Calculated properties

added chlorine atom in amorphous TaC, in one cell, at the highest saddle of the easiest endless path, with nearby atoms Ta 2.36, Ta 2.39, Ta 2.44, C 2.50, C 2.50, Ta 2.86, Ta 2.97 Å away, without zero-point energy / PBEsol on rescaled r²SCAN geometries (remark: not checked against measurements; an unconverged hop may be higher; for H in metallic glasses such barriers are mostly above the measured ones; a learned potential made the glass) / per-atom activation energy of the permeation coefficient with Cl2 gas as the reference state: 4.24 eV
an extra C atom in amorphous Ta50N32O18, in one cell, at the highest saddle of the easiest endless path, with nearby atoms N 1.46, Ta 2.15, Ta 2.17, Ta 2.26, Ta 2.27, Ta 2.60 Å away, without zero-point energy / PBEsol on rescaled r²SCAN geometries (remark: not checked against measurements; for H in metallic glasses such barriers are mostly above the measured ones; a learned potential made the glass) / permeation activation energy E_perm per atom, with bulk diamond as carbon reference: 2.77 eV
added oxygen atom in amorphous NbN, in one cell, at the highest saddle of the easiest endless path, with nearby atoms Nb 1.97, Nb 2.06, Nb 2.10, Nb 2.35 Å away, without zero-point energy / RPBE on rescaled r²SCAN geometries (remark: not checked against measurements; for H in metallic glasses such barriers are mostly above the measured ones; a learned potential made the glass) / E_a per atom for permeation from triplet O2(g): -0.70 eV
an extra He atom in amorphous Ti35Al15N50, in one cell, at the highest saddle of the easiest endless path, with nearby atoms Ti 1.81, Ti 1.93, N 2.02, N 2.08 Å away, without zero-point energy / PBEsol on rescaled r²SCAN geometries (remark: not checked against measurements; for H in metallic glasses such barriers are mostly above the measured ones; a learned potential made the glass) / permeation activation energy per atom relative to He gas: 2.77 eV / E_a,diff: 1.89 eV
an extra Cl atom in amorphous Al60Ti40, in one cell, at the highest saddle of the easiest endless path, with nearby atoms Al 2.24, Ti 2.35, Ti 2.42 Å away, without zero-point energy / RPBE on rescaled r²SCAN geometries (remark: not checked against measurements; for H in metallic glasses such barriers are mostly above the measured ones; a learned potential made the glass) / per-atom activation energy of the permeation coefficient with Cl2 gas as the reference state: 1.64 eV